{"compound": "Ni-doped Al Σ5 (210)[001] symmetric tilt grain boundary (fcc)", "system": "one impurity atom per 0.89 nm²", "method": "RPBE", "remark": "only its sign in r2SCAN was checked against measurements; may depend on the cell's size", "solute-induced change in the work of separation per solute atom in the Rice-Wang model, lowest-energy site on either fracture surface (negative = embrittling) [eV]": 0.74}
{"compound": "N at the Σ17(410)[001] STGB in fcc Cu", "system": "one impurity atom per 0.79 nm²", "method": "GGA-PBEsol", "remark": "only its sign in r2SCAN was checked against measurements", "solute-induced change in the work of separation per solute atom in the Rice-Wang model, lowest-energy site on either fracture surface (negative = embrittling) [eV]": -0.51}
{"compound": "Mn substituting for Si at the Σ5 (310)[001] symmetric tilt grain boundary in fluorite NiSi2", "system": "one solute atom per 0.92 nm²", "method": "GGA-PBEsol", "remark": "not checked against measurements; may depend strongly on the coverage; the fracture surfaces are metastable; the cut leaves faces that lie above the crystal's plain ones", "solute-induced change in the work of separation per solute atom in the Rice-Wang model, lowest-energy site on either fracture surface (negative = embrittling) [eV]": 0.13}
{"compound": "La at the Σ7 (321)/[-111] symmetric tilt GB in bcc Mo", "system": "one impurity atom per 0.93 nm²", "method": "GGA-PBEsol", "remark": "only its sign in r2SCAN was checked against measurements", "Rice-Wang change in work of separation per solute atom, solute left in its as-cleaved position (negative if embrittling) [eV]": -1.82}